DFT results

corundum (alumina), N at the O position, total magnetic moment 0 μB for q = +1 and 1 μB for q = 0 by HISS (remark: the spin is unsure; a lower electronic state was found; one vibration describes it poorly; such barriers missed their lab check, and real ones can be far lower) -> classical capture barrier from the configuration-coordinate curves (hole capture at charge 0) 0.10 eV
diamond cubic silicon [Fd-3m], complex of a substitutional In dopant and a substitutional Ga dopant, total magnetic moment 1 μB for q = -1 and 0 μB for q = -2 by DD-r2SCAN (remark: the pair isn't bound at some charges; such barriers missed their lab check, and real ones can be far lower) -> classical capture barrier from the configuration-coordinate curves (electron capture at charge -1) 0.02 eV, Marcus capture barrier (electron capture at charge -1) 0.02 eV, Marcus capture barrier (hole capture at charge -2) 1.22 eV
rutile (titanium dioxide), Fe at the Ti position, total magnetic moment 4 μB for q = +2 and 3 μB for q = +1 by HISS (remark: one charge is never the lowest (negative U); the spin is unsure; a lower electronic state was found; the carrier changes its orbital on the way; depends on the cell's size; from an extrapolated curve; such barriers missed their lab check, and real ones can be far lower) -> classical capture barrier from the configuration-coordinate curves (electron capture at charge +2) 1.34 eV
3C-silicon carbide, Ru at the Si position, total magnetic moment 1 μB for q = +1 and 0 μB for q = 0 by DD-r2SCAN (remark: such barriers missed their lab check, and real ones can be far lower) -> classical capture barrier from the configuration-coordinate curves (electron capture at charge +1) 2.09 eV, Marcus capture barrier (electron capture at charge +1) 2.12 eV, classical capture barrier from the configuration-coordinate curves (hole capture at charge 0) 0.64 eV, Marcus capture barrier (hole capture at charge 0) 0.59 eV
wurtzite aluminum nitride [P6_3mc], Pt at the Al position, total magnetic moment 1 μB for q = -2 and 0 μB for q = -3 by HISS (remark: such barriers missed their lab check, and real ones can be far lower) -> classical capture barrier from the configuration-coordinate curves (electron capture at charge -2) 0.26 eV, Marcus capture barrier (electron capture at charge -2) 0.09 eV
cubic zinc telluride, H interstitial defect, total magnetic moment 1 μB for q = 0 and 0 μB for q = -1 by r²SCAN (remark: one charge is never the lowest (negative U); one vibration describes it poorly; the carrier changes its orbital on the way; such barriers missed their lab check, and real ones can be far lower) -> classical capture barrier from the configuration-coordinate curves (electron capture at charge 0) 0.23 eV
InGaZnO4 [P2/m], Hf on In's site next to a vacancy of Ga, with its cations ordered, on the In site with 6 O neighbours at a mean 2.19 Å, net spin 0 μB at charge +2 and 1 μB at charge +1, in a metastable form at charge +2 and +1 by HISS (remark: the same atoms are lower as another defect; the spin is unsure; may be a broken-symmetry spin state; an unsure charge correction; from an extrapolated curve; such barriers missed their lab check, and real ones can be far lower) -> classical capture barrier from the configuration-coordinate curves (electron capture at charge +2) 0.32 eV, classical capture barrier from the configuration-coordinate curves (hole capture at charge +1) 0.00 eV
alpha-quartz SiO2 [P3221], Hf on Si's site next to interstitial F, net spin 0 μB at charge +1 and 1 μB at charge 0, in a metastable form at charge 0 by DD-r2SCAN (remark: it has rearranged away from the named sites; the same atoms are lower as another defect; a lower electronic state was found; one vibration describes it poorly; from an extrapolated curve; such barriers missed their lab check, and real ones can be far lower) -> classical capture barrier from the configuration-coordinate curves (electron capture at charge +1) 0.07 eV
baddeleyite-type hafnium oxide, complex of a vacancy on the O sublattice and W at the Hf position, O site, CN = 3 (Hf), d_avg = 2.08 Å, M = 2 μB (q = 0), 3 μB (q = -1), metastable at q = 0 by HSE06 (remark: such barriers missed their lab check, and real ones can be far lower) -> classical capture barrier from the configuration-coordinate curves (electron capture at charge 0) 0.04 eV, Marcus capture barrier (electron capture at charge 0) 0.03 eV
bixbyite indium oxide [Ia-3], complex of a H interstitial defect and C at the O position, N↑ − N↓ equivalent to 0 μB at q = +3 and 1 μB at q = +2, higher-lying local minimum at q = +3 by HISS (remark: it has rearranged away from the named sites; one charge is never the lowest (negative U); the host also self-traps holes; such barriers missed their lab check, and real ones can be far lower) -> classical capture barrier from the configuration-coordinate curves (hole capture at charge +2) 0.05 eV, Marcus capture barrier (hole capture at charge +2) 0.03 eV
beta-silicon nitride, complex of Ge at the Si position and Ge at the Si position, N↑ − N↓ equivalent to 1 μB at q = -1 and 0 μB at q = -2, higher-lying local minimum at q = -2 by HSE06 (remark: one charge is never the lowest (negative U); such barriers missed their lab check, and real ones can be far lower) -> classical capture barrier from the configuration-coordinate curves (electron capture at charge -1) 0.11 eV, Marcus capture barrier (electron capture at charge -1) 0.10 eV, Marcus capture barrier (hole capture at charge -2) 2.31 eV
hexagonal gallium nitride, complex of P at the N position and Ca at the Ga position, total magnetic moment 1 μB for q = 0 and 0 μB for q = -1 by DD-r2SCAN (remark: the pair isn't bound at some charges; from an extrapolated curve; such barriers missed their lab check, and real ones can be far lower) -> classical capture barrier from the configuration-coordinate curves (hole capture at charge -1) 0.35 eV